Simulation summary

C$_2$N$_2$ (Pbca, no. 61) (P = 2 GPa) was studied in DFT (LDA), where its mean electron mass equals 1.96 electron masses. BiInCsH (P3m1, no. 156) (-1% (0001) biaxial strain) was studied in DFT-PBEsol, where its median energy of the optical transitions equals 2.319 eV, its energy relative to the unstrained cell equals 1.297 meV/atom and its mean in-plane stress, positive in tension equals -0.578 GPa. Cr$_3$Si (Fm$\bar{3}$m, no. 225) was studied in revTPSS (remark: doubtful), where its net moment equals 0.50 μB per atom. CSe2 (P42/mnm) (at 1.5 GPa) was studied in r2SCAN0, where its theoretical band gap equals 3.18 eV. CuMgO2 (Cmme) was studied in DFT (r2SCAN), where its volume equals 9.3 Å³ per atom. La2NiAlO6 (R-3) was studied in hybrid DFT (HSE06), where its net moment equals 0.10 μB per atom. Within DFT-PBEsol, SrO$_4$ (C2/c, no. 15) ([100]–[010] shear strain: +3.6%) is found to have a reflectance at 589 nm of 81.83 %, a refractive index at 589 nm of 0.059, an extinction coefficient at 589 nm of 0.418, a refractive index at 193 nm of 1.686 and an extinction coefficient at 193 nm of 0.362. AuRbCs$_4$O$_2$Te (P4/mmm, no. 123) (using the Cs$_4$RbAuO$_2$Se cell parameters) was studied in DFT-PBEsol (remark: doubtful), where its mean electron mass equals 0.83 electron masses. Within PET-OMAD-S (machine-learned potential), Ag$_3$PS$_4$ (P$\bar{4}$3m, no. 215) is found to have a longitudinal speed of sound in a polycrystal of 4.307 km/s, a transverse speed of sound in a polycrystal of 1.970 km/s and an elastic Debye temperature of 240.0 K. La2Pd4GaAl3 (P-4m2) (-1.2% uniaxial strain along [001]) was studied in DFT-PBEsol, where its density of states within about 0.2 eV of the Fermi level equals 0.657 states/eV per atom, its energy relative to the unstrained cell equals 0.245 meV/atom and its uniaxial stress, positive in tension equals -0.521 GPa. Au2InBi2 (P63/mmc) (at 8 GPa) was studied in DFT-PBEsol, where its density of states within about 0.2 eV of the Fermi level equals 0.318 states/eV per atom. Al$_4$FeY$_2$Ge$_2$ (I4/mmm, no. 139) was studied in DFT (r2SCAN), where its density of states within about 0.2 eV of the Fermi level equals 0.396 states/eV per atom.